First-principles data

Formula & Space group & Case & Theory & Result \\
\hline
wurtzite aluminum phosphide & P63mc & -3.6% equibiaxial strain in (11-20), other strain components zero & DFT (r2SCAN) & hole conductivity effective mass (directional harmonic mean) 0.524 m_e; E(ε) − E(0) 39.02 meV per atom; mean in-plane stress σ_∥ (positive = tensile) -8.985 GPa \\
Al2N4SiZn & Pm & - & DFT (PBE) & hole conductivity effective mass (directional harmonic mean) 0.960 m_e \\
MnAl2Te4 & I-42m & +1.8% shear strain between [001] and [100] & DFT (PBE) & hole conductivity effective mass (directional harmonic mean) 0.708 m_e; maximum local spin moment 4.056 μB; E(ε) − E(0) 0.555 meV per atom; shearing stress (τ) 0.308 GPa \\
InAl3O6 & R3 & - & DFT (PBEsol) & hole conductivity effective mass (directional harmonic mean) 2.092 m_e \\